Calculated properties

barium titanate [Pm3̄m, #221], same cell size and shape as BaTaO₃; DFT-r2SCAN; calculated band gap Eg: 2.00 eV [experiment: unstrained BaTiO3 (Pm-3m): band gap = 3.41 eV (thermal gap from high-temperature equilibrium conductivity (above 600 C), conductivity minimum vs PO2)]
ordered InP₀.₅As₀.₅ [P3m1, #156], under uniaxial strain of -1.5% in the [0001] direction, other dimensions fixed; GW (G0W0 from PBE); calculated band gap Eg: 0.72 eV
CdPTe3 [C2/m]; optB88-vdW; calculated band gap Eg: 0.38 eV
NiTi3 [R-3m]; DFT (LDA); calculated band gap Eg: 0.00 eV
In4Al2P3Sb3 [P3m1], +0.75% uniaxial strain along [0001]; DFT-PBEsol; calculated band gap Eg: 0.00 eV
cubic perovskite yttrium orthoaluminate [Pm3̄m, #221], under an applied pressure of 10 GPa; GW (G0W0 from PBE); calculated band gap Eg: 4.72 eV
PbCdSeTe [R3m, #160], uniaxial strain ∥ [112̄0]: -3%; DFT-HSE06; calculated band gap Eg: 0.47 eV
InAl2BP4 [P3m1], +1.5% uniaxial strain along [0001]; MS2; calculated band gap Eg: 0.67 eV
elpasolite cesium silver indium chloride, under an applied pressure of 1.5 GPa; PBE0@PBE; calculated band gap Eg: 3.07 eV
BaCaHfZrO6 [I-4], -0.5% biaxial strain in the (100) plane; PBE0@PBE; calculated band gap Eg: 6.42 eV
CSi₅ [P3̄m1, #164]; DFT-PBEsol; calculated band gap Eg: 0.00 eV
hexagonal yttrium oxysulfide; rSCAN; calculated band gap Eg: 3.44 eV [experiment: band gap = 4.7 eV]
beta-quartz germanium dioxide, under an applied pressure of 6 GPa; DFT-r2SCAN; calculated band gap Eg: 4.14 eV [experiment: GeO2 (rutile, P42/mnm) at ambient pressure: band gap = 4.6 eV]
AlB₃N₄ [Imm2, #44]; DFT-HSE06; calculated band gap Eg: 3.79 eV
CrRuPt₂Cd₂ [R3m, #160]; DFT-r2SCAN; calculated band gap Eg: 0.00 eV
TaWMo₂ [P2/m, #10], under biaxial strain of -2% in the (001) plane; SCAN; calculated band gap Eg: 0.00 eV